According to ωB97X-D3(BJ), the homogeneous gas reaction in which RhCl3 and GeH4 swap ligands to yield RhHCl2 and GeH3Cl has a Rh-H distance (new bond in the first product) of 1.51 Å, a Rh-H Mayer bond order (new bond in the first product) of 0.94, a Hirshfeld charge on the Rh in the first product of 0.44 e, a Ge-Cl distance (new bond in the second product) of 2.15 Å, a Ge-Cl Mayer bond order (new bond in the second product) of 1.01 and a Hirshfeld charge on the Ge in the second product of 0.33 e.

According to r2SCAN+rVV10, 1T-HfS2 monolayer, free-standing, with adjacent upper-face and lower-face S vacancies at minimum separation and one Cd atom (at the saddle point for penetration through the sheet) has a deformation energy of the sheet of 0.83 eV.

According to harmonic transition-state theory on rev-vdW-DF2, the loss of one O atom from adsorbed HCOOH to the Mo(110) surface, leaving CHOH* and O*, at a (CH3)3CN precoverage of 2.9 per nm² (1.75 nm² surface supercell) (remark: this method missed its lab check on clean surfaces' barriers; any barrier to entering the layer is left out) has a log10 of the reaction probability per collision from the gas (300 °C, if the layer doesn't block it) of 0.0.

According to RPBE//rev-vdW-DF2, the reaction Ni(CH2CHCH2)(Cp)* → Ni(cyclo[CCHCHCHCH])(CH2CHCH2)* + H* on Ni/Si-terminated NiSi(111) precovered with 3.5 CH3 per nm² (1.16 nm² surface supercell) (remark: the barrier may be far too high, as the path may not begin at the reactant's lowest pose; the layer rearranges into a higher form than its reference, and a lower one may exist; it binds differently on the clean surface) has an energy of the transition state less that on the clean surface, both relative to the gas of 1.37 eV.

According to r2SCAN, a N atom occupying an O lattice site paired with H at an interstitial site in rhombohedral perovskite LaAlO3 (charge 0, C1 symmetry, atom: the defect's N, with 1 H, 2 Al and 2 La as neighbours) has an on-site force constant (stiffest axis, with all other atoms held) of 50.3 eV/Å², an on-site force constant (middle axis, with all other atoms held) of 20.9 eV/Å² and an on-site force constant (softest axis, with all other atoms held) of 9.81 eV/Å².

According to HSE06-D3(BJ)//r2SCAN+rVV10, the reaction O-H* + O-AlMe(OiPr)* → (O)2Al(OiPr)* + CH4 (later ligand exchange; following O-H* + AlMe2(OiPr) → O-AlMe(OiPr)* + CH4; the grafted Al is bonded to one O and one OH of the surface) on α-cristobalite SiO2(101) with 4.9 single silanols per nm² (1.63 nm² cell) (remark: not checked against measurements) has a reaction energy (to the separated products) of -0.48 eV, a reaction energy (to the adsorbed products, before desorption) of -0.65 eV and a desorption energy of the gaseous product of 0.17 eV.

According to PBEsol on rescaled r2SCAN geometries, cleavage on the (100) plane of orthorhombic Cu3Sn (Pmmn, no. 59) (D0_a, with b < c < a, cut between layers 1.35 Å apart, one face exposing both Cu and Sn, the other exposing Cu only) (remark: not checked against measurements) has a relaxed work of separation (both faces together, in the 1×1 cell) of 2.55 J/m², a rigid work of separation (both faces together, unrelaxed) of 2.88 J/m² and a peak traction (in rigid separation, estimated at r2SCAN's peak opening) of 17.0 GPa.

At the r2SCAN-D4/SMD//B3LYP-D4 with no outer waters and a literature proton hydration energy level, the reaction [Sc(C2H5O7P2)(H2O)4](aq) ⇌ [Sc(C2H5O7P2)(OH)(H2O)3]⁻(aq) + H⁺(aq) (ligand, in any protonation state: 1-hydroxyethane-1,1-diphosphonate) (remark: the same calculation in ωB97M-V/SMD missed its lab check; the method's mean absolute error on like measurements is 4.0 log units) shows a pKa at 25 °C of 4.2.

At the r2SCAN with half a core hole level, an O atom (neighbours Ga at 1.86 Å (which has 5 O), Ga at 1.90 Å (5 O), In at 2.09 Å (5 O)) in amorphous indium-gallium oxide (1:2 In:Ga) (non-defective cell, melt-quench realization 8, spectrum broadened by 1 eV, photon energies calibrated using the experimental ZnO peak) (remark: such values missed their lab check; a learned potential made the glass) shows an onset of the O K-edge absorption (where the cross-section reaches 0.25 Mb) of 532.53 eV, a centroid of the O K-edge absorption (over 528 to 548 eV) of 539.35 eV, a peak energy of the O K-edge absorption (1st of 5 peaks) of 534.2 eV, a peak energy of the O K-edge absorption (2nd of 5 peaks) of 536.4 eV, a peak energy of the O K-edge absorption (3rd of 5 peaks) of 540.2 eV and a peak energy of the O K-edge absorption (4th of 5 peaks) of 542.3 eV.

According to HSE06, a V_Si(H)_4 complex in the near-interface region of Si4O5N2 on Si(001) (at a depth of 1.0 Å in the Si from interface 1) (remark: one site in one model; the defect moves or rebonds away from this site) has a net spin moment (charge state +1) of 1 μB and a largest Hirshfeld spin of one atom, on Si (charge state +1) of 0.47 μB.

At the HSE06+D3(BJ) level, the V_S + 2F defect close to the a-HfO2/1L-WS2 interface (interface 1, 1.5 Å deep in the monolayer WS2) (remark: one site in one model; includes a wider rearrangement of the stack; involves a charge at which the stack's own anions bond to each other; this method missed its lab check) shows a transition level above valence band of monolayer WS2 (+2/0) of 0.35 eV.

According to r2SCAN, an O vacancy with added F near the interface of amorphous SiO2 on amorphous InGaZnO4 (model 2) (6.6 Å into the amorphous InGaZnO4 from interface 1) (remark: one site in one model; a nearby site is lower; a lower state of another sort isn't counted; a lower structure may be missing; not checked against measurements) has a binding energy (positive if bound) relative to interstitial F 7.0 Å into the amorphous InGaZnO4 (Fermi level at the VBM of amorphous InGaZnO4) of 2.85 eV.

According to r2SCAN+rVV10, the band of the rock of SiH2 bonded to Ge and Si (mixed with the rock of SiH3 bonded to Si; one mode per cell) at the reacting site after the step Si2H6(g) → Si2H5* + H* (at two bonded surface atoms (bare Si and bare Ge)) on otherwise hydrogen-covered silicon (110) face (1.3 nm² supercell) (remark: the product may have lower forms; less sure, as it couples to atoms that were held) has a harmonic wavenumber of 328 cm-1 and a harmonic wavenumber with D in place of H of 239 cm-1.

According to r2SCAN, a N atom occupying a S lattice site paired with a Re atom occupying a Mo lattice site in 2H-MoS2 (2H polytype, at the measured lattice, charge 0, Cs symmetry, local vibrational mode: the 3rd highest of 4) has a share of the mode's kinetic energy (on the defect's N) of 0.93, a share of the mode's kinetic energy (on a Mo 2.03 Å from the defect's N) of 0.02 and an angle of the motion from the c axis (for the defect's N) of 88 degrees.

According to HSE06, Ti on Si's site next to interstitial O in 4H-SiC (P63mc) (4H polytype, charge +1, spin 1/2, on the quasi-cubic site of Si, about Cs symmetry, nucleus: C with 1 O at 1.37 Å, 2 Si at 1.84 Å and 1 Ti at 2.35 Å, with the most spin) has a principal ¹³C hyperfine value (smallest in size) of 4.75 MHz, a principal ¹³C hyperfine value (middle in size) of 7.58 MHz, a principal ¹³C hyperfine value (largest in size) of 171 MHz and a core-polarization part of the isotropic ¹³C hyperfine coupling of -62.2 MHz.

According to r2SCAN, the non-polar Pbcn phase of HfO2 (pinned to the (101) surface mesh of the polar phase at +3% biaxial strain, own lowest-energy film orientation) (remark: not checked against measurements) has a shortest edge of the pseudocubic cell of 4.926 Å, a middle edge of the pseudocubic cell of 5.181 Å and a longest edge of the pseudocubic cell of 5.711 Å.

At the HSE06 level, the O vacancy in rock-salt MgO (total magnetization (μB): 1 for q = +1, 0 for q = 0) (remark: such values missed their lab check) shows an emission width at 0 K (electron capture at charge +1) of 0.68 eV and an emission width at 0 K (hole capture at charge 0) of 0.70 eV.

According to r2SCAN with a full core hole, an O atom (neighbours Ga at 1.86 Å (which has 4 O), Zn at 2.01 Å (3 O), Zn at 2.04 Å (4 O), In at 2.56 Å (6 O); 2.45 Å from the defect) at an O vacancy (charge +2; the missing O was bonded to 2 Ga and 2 Zn; nearest metals Zn at 2.1 Å, Ga at 2.3 Å, Ga at 2.4 Å, Zn at 2.4 Å and Ga at 2.9 Å) in low-density a-InGaZnO4 (ρ = 5.53 g/cm³) (broadening width 1 eV, energies corrected to reproduce the experimental peak in ZnO) (remark: such values missed their lab check; a learned potential made the glass) has an onset of the O K-edge absorption (where the cross-section reaches 0.25 Mb) of 531.58 eV, a centroid of the O K-edge absorption (over 528 to 548 eV) of 538.39 eV, a peak energy of the O K-edge absorption (1st of 2 peaks) of 534.4 eV and a peak energy of the O K-edge absorption (2nd of 2 peaks) of 539.2 eV.

At the r2SCAN-D4/SMD//B3LYP-D4 level, H3PO4-induced splitting of SiH(GeH3)2-OH (SiGe model cluster) at its Si–O bond under aqueous conditions (direct reaction in 1 M etchant without forming an adduct, 3 extra explicit solvent waters) (remark: this method missed its lab check; the change with temperature is unreliable) shows a log10 of the Eyring rate per bond in s⁻¹ (80 °C, 1 mol/L of etchant) of 3.0 and a log10 of the Eyring rate per bond in s⁻¹ (160 °C, 1 mol/L of etchant) of 3.0.

According to PBE0-D3(BJ)//ωB97X-D3(BJ), the reaction of RuClF4 with HCl to form RuCl2F3 and HF in the gas phase (remark: the same calculation in ωB97M-V missed its lab check on activation energies; the saddle lies below the separated products) has an activation enthalpy at 298 K (from separated reactants, quartet path) of -39.1 kJ/mol.

At the r2SCAN on HSE06 geometries level, Hf on Al's site next to a vacancy of Al in α-Al2O3 (R-3c) (charge -1, spin 1/2, about C1 symmetry, nucleus: O with 3 Al at 1.76 to 1.84 Å, 2.7 Å from the atom with the most spin) shows a quadrupole coupling eQVzz/h of ¹⁷O of 3.71 MHz and a net spin on the atom (in its Voronoi cell) of 0.031 electrons.

At the r2SCAN with semicore states level, an O atom (bonded to 1 Ga and 2 Zn at 1.83 to 1.99 Å) (the lower in coupling of 2 such) in amorphous gallium-zinc oxide (1:1 Ga:Zn) (pristine, quenched model 7) (remark: such values missed their lab check; a learned potential made the glass) shows a quadrupole coupling C_Q of ¹⁷O of -3.43 MHz.

At the RPBE + transition-state theory with a kT/h prefactor level, an O vacancy near the interface of SiO2 on the polar faces of 4H-SiC (3.5 Å into the amorphous SiO2 from interface 1, the Si face, (0001), of 4H-SiC against SiO2, total charge 0, reaction: Si-Si + HF → Si-F + H-Si) (remark: one path at one site in one model; only one step of a longer route, starting from an intermediate; not checked against measurements) shows a log10 of the zero-point-corrected forward rate per second (at 125 °C) of 4.8, a log10 of the zero-point-corrected forward rate per second (at 400 °C) of 8.3, a log10 of the zero-point-corrected reverse rate per second (at 125 °C) of -21.9 and a log10 of the zero-point-corrected reverse rate per second (at 400 °C) of -7.4.

According to rev-vdW-DF2, the reaction HfCp(NH)Cl3* → Hf(HCl)CpNCl2* on Hf/N-terminated HfN(100) (remark: this method missed its lab check; probably too high; no saddle, and the path may rise further) has an energy of the proposed path's top above the adsorbed reactant of 3.11 eV.

At the PBEsol level, the solute Ga on the (111) surface of cubic Cu (Fm-3m, no. 225) ((557) vicinal, no reconstruction, ⟨110⟩/{100} steps, terrace width 12.4 Å, Ga terrace adatom (hcp hollow), Ga–Ga separation 7.6 Å along the step direction) (remark: converged only to about 0.04 eV) shows a change in the work function from the clean surface's of -0.23 eV.

According to r2SCAN with HSE06 band edges, Pt on Ga's site in GaAl3P4 (P-43m) (an ordered alloy) (remark: such peaks were too low in GaN) has an emission peak if radiative (hole capture at charge -1) of 1.17 eV.

According to rev-vdW-DF2, CH3F adsorbed on Al-terminated D023-ZrAl3(110) has a zero-point energy change on adsorption of 0.03 eV, a net Bader charge on the adsorbate of -0.10 e, a work function change on adsorption (one adsorbate per 1.47 nm²) of -0.43 eV and a highest harmonic wavenumber of the adsorbate of 3080 cm-1.

According to binary-encounter-Bethe (BEB) theory on G0W0 levels//ωB97X-D3(BJ), gaseous Si(NMe2)4 (name: tetrakis(dimethylamino)silane) (remark: not checked against measurements) has an electron-impact ionization rate coefficient (Maxwellian electrons, kT = 2 eV) of 1.4e-15 m³/s, an electron-impact ionization rate coefficient (Maxwellian electrons, kT = 3 eV) of 9.4e-15 m³/s, an electron-impact ionization rate coefficient (Maxwellian electrons, kT = 5 eV) of 5.5e-14 m³/s and an electron-impact ionization rate coefficient (Maxwellian electrons, kT = 10 eV) of 2.7e-13 m³/s.

At the r2SCAN-D4//ωB97X-D3(BJ) level, the reaction of NbH3F2 with H2 to form NbH4F and HF in the gas phase (remark: the same calculation in ωB97M-V missed its lab check on transition metals' reaction enthalpies) shows a reaction enthalpy at 298 K of 233.9 kJ/mol.

According to PW6B95-D3(BJ)//ωB97X-D3(BJ), the gas-phase abstraction reaction of H atoms with W(CH3)6 to give W(CH2)(CH3)5 and H2 (remark: the same calculation in ωB97M-V missed its lab check on activation energies) has an activation enthalpy at 298 K (from separated reactants, doublet path) of 12.5 kJ/mol.

At the r2SCAN+rVV10 on rev-vdW-DF2 geometries level, an ordered monolayer of the carboxylic acid C12H25NO2 (R-COOH → RCOO* + H*, R = 11-aminoundecyl, H* on a surface anion) on bare AlN(10-10) (3.24 molecules per nm², 1 per cell) (remark: not checked against measurements) shows a reaction energy per molecule (from the uncoated surface and the gas, negative if favourable) of -5.72 eV.

According to r2SCAN+rVV10//rev-vdW-DF2, the Al(C2H5)2(acac)* → Al(C2H5)2* + acac* step on the Al-terminated (10-11) facet of Ni2Al3 (acac: acetylacetonate) (remark: the same calculation in rev-vdW-DF2 missed its lab check; no saddle was found on the path) has an energy of the proposed path's top above the adsorbed reactant of 1.19 eV and an energy of the proposed path's top relative to the gas-phase reactant of -1.79 eV.